DFT results

- AlGa7N3As5 (Cm): PBE+D3(BJ) (remark: doubtful: it includes the strain energy of another functional's geometry) formation energy per atom -0.17 eV atom⁻¹
- WZrGe (P3m1): PW91 (remark: doubtful: it includes the strain energy of another functional's geometry) formation energy per atom 0.11 eV atom⁻¹
- YLaCdO4 (I4mm): revPBE (remark: doubtful: it includes the strain energy of another functional's geometry) formation energy per atom -2.22 eV atom⁻¹
- Pd4V4NbP4 (I4/m): PBE formation energy per atom -0.60 eV atom⁻¹